DFT results

At the ωB97M-V//ωB97X-D3(BJ) level, the gas-phase dissociative electron attachment e⁻ + CH2ClCH2Cl → CH2ClCH2⁻ (as loosely held pieces) + Cl (parent molecule: 1,2-dichloroethane) (remark: not checked against measurements) shows a thermochemical threshold energy at 0 K of 0.62 eV.

According to PBE0-D3(BJ)//ωB97X-D3(BJ), dissociative electron ionisation of isolated Rh(C2H4) (products: Rh⁺, C2H4, 2 e⁻) (remark: not checked against measurements; an atom's spin-orbit lowering may be too small) has a thermochemical threshold energy at 0 K of 9.32 eV.

At the CCSD(T)//ωB97X-D3(BJ) level, e + GeF3Br → Br + GeF3+ + 2e (dissociative ionization, gas phase) (remark: not checked against measurements) shows a thermochemical threshold energy at 0 K of 13.49 eV.

According to B2GP-PLYP-D3(BJ)//ωB97X-D3(BJ), dissociative electron attachment to gas-phase RuClBr yielding Br⁻ and RuCl (remark: not checked against measurements) has a thermochemical threshold energy at 0 K of 0.15 eV.

According to B2GP-PLYP-D3(BJ)//ωB97X-D3(BJ), the gas-phase ion-pair dissociation e⁻ + CHCl2I → CHClI⁺ + Cl⁻ + e⁻ (remark: not checked against measurements) has a thermochemical threshold energy at 0 K of 7.49 eV.

At the PBE0-D3(BJ)//ωB97X-D3(BJ) level, the gas-phase dissociative ionization e⁻ + SbH2(OEt) → SbH(OEt)⁺ + H + 2 e⁻ (remark: not checked against measurements) shows a thermochemical threshold energy at 0 K of 10.29 eV.

According to ωB97M-V//ωB97X-D3(BJ), the gas-phase dissociative electron attachment e⁻ + 4-MeOC6H4NH2 → C7H7O (SMILES COc1cc[c]cc1) + NH2⁻ (parent molecule: 4-methoxyaniline) (remark: not checked against measurements) has a thermochemical threshold energy at 0 K of 3.81 eV.

According to B2GP-PLYP-D3(BJ)//ωB97X-D3(BJ), the gas-phase ion-pair formation e⁻ + GaMe(CF3) → Ga(CF3)⁺ + CH3⁻ + e⁻ (remark: not checked against measurements) has a thermochemical threshold energy at 0 K of 9.83 eV.

According to PBE0-D3(BJ)//ωB97X-D3(BJ), the gas-phase dissociative electron attachment e⁻ + MoO2(Me-amd) → MoO(Me-amd) + O⁻ (Me-amd: N,N'-dimethylacetamidinato) (remark: not checked against measurements) has a thermochemical threshold energy at 0 K of 5.33 eV.

At the B2GP-PLYP-D3(BJ)//ωB97X-D3(BJ) level, the gas-phase dissociative electron attachment e⁻ + tBuSH → StBu + H⁻ (parent molecule: tert-butanethiol) (remark: not checked against measurements) shows a thermochemical threshold energy at 0 K of 3.11 eV.

At the r²SCAN-D4//ωB97X-D3(BJ) level, the gas-phase dissociative ionization e⁻ + Ru(C4H6) → Ru + 1,3-C4H6⁺ + 2 e⁻ (ligand: butadiene) (remark: not checked against measurements; an atom's spin-orbit lowering may be too small) shows a thermochemical threshold energy at 0 K of 11.06 eV.

At the CCSD(T)//ωB97X-D3(BJ) level, PF3⁻ formation from gaseous Ir(CO)(PF3) by electron-induced ion-pair dissociation, leaving Ir(CO)⁺ (remark: not checked against measurements) shows a thermochemical threshold energy at 0 K of 10.95 eV.

According to PBE0-D3(BJ)//ωB97X-D3(BJ), the gas-phase dissociative electron attachment e⁻ + BH2(OiPr) → BH2 + OiPr⁻ (remark: not checked against measurements) has a thermochemical threshold energy at 0 K of 4.25 eV.

According to CCSD(T)//ωB97X-D3(BJ), GeF(g) + e⁻ → Ge(g) + F⁻(g) (remark: not checked against measurements; an atom's spin-orbit lowering may be too small) has a thermochemical threshold energy at 0 K of 1.89 eV.

At the PBE0-D3(BJ)//ωB97X-D3(BJ) level, dissociative electron capture by gaseous TiCl3(NH3) to form the TiCl3⁻ anion and neutral NH3 (remark: not checked against measurements) shows a thermochemical threshold energy at 0 K of -0.77 eV.

According to CCSD(T)//ωB97X-D3(BJ), the S⁺ + Nb + 2e⁻ channel in the electron ionization of gas-phase NbS (remark: not checked against measurements; some of this molecule's thresholds have a large triples correction) has a thermochemical threshold energy at 0 K of 15.73 eV.

At the PBE0-D3(BJ)//ωB97X-D3(BJ) level, dissociative electron attachment to gas-phase BCl3(AsH3) yielding Cl⁻ and BCl2(AsH3) (remark: not checked against measurements) shows a thermochemical threshold energy at 0 K of 0.99 eV.

At the B2GP-PLYP-D3(BJ)//ωB97X-D3(BJ) level, the reaction CFClI(g) + e⁻ → CFCl⁻(g) + I(g) (remark: not checked against measurements) shows a thermochemical threshold energy at 0 K of 0.22 eV.

According to PBE0-D3(BJ)//ωB97X-D3(BJ), the gas-phase ion-pair dissociation e⁻ + TaCl4I → TaCl3I⁺ + Cl⁻ + e⁻ (remark: not checked against measurements) has a thermochemical threshold energy at 0 K of 7.05 eV.

At the CCSD(T)//ωB97X-D3(BJ) level, the gas-phase dissociative ionization e⁻ + Ti(vinyl)Cl3 → Ti(vinyl)Cl2 + Cl⁺ + 2 e⁻ (remark: not checked against measurements; some of this molecule's thresholds have a large triples correction) shows a thermochemical threshold energy at 0 K of 17.02 eV.

At the r²SCAN-D4//ωB97X-D3(BJ) level, the gas-phase dissociative electron attachment e⁻ + LaCl2(NHMe) → LaCl2⁻ + NHMe (remark: not checked against measurements) shows a thermochemical threshold energy at 0 K of 2.50 eV.

According to ωB97M-V//ωB97X-D3(BJ), the gas-phase dissociative ionization e⁻ + PH(tBu) → P(tBu) + H⁺ + 2 e⁻ (remark: not checked against measurements) has a thermochemical threshold energy at 0 K of 16.73 eV.

At the B2GP-PLYP-D3(BJ)//ωB97X-D3(BJ) level, the reaction GeF(OH)2(g) + e⁻ → Ge(OH)2⁻(g) + F(g) (remark: not checked against measurements) shows a thermochemical threshold energy at 0 K of 3.06 eV.

At the PBE0-D3(BJ)//ωB97X-D3(BJ) level, the gas-phase dissociative ionization e⁻ + SnMe2I → SnMe2 + I⁺ + 2 e⁻ (remark: not checked against measurements) shows a thermochemical threshold energy at 0 K of 12.33 eV.